Simulation summary

[r²SCAN] Mn2TiGe [No. 225]: magnetic moment per atom = 1.20 μB/atom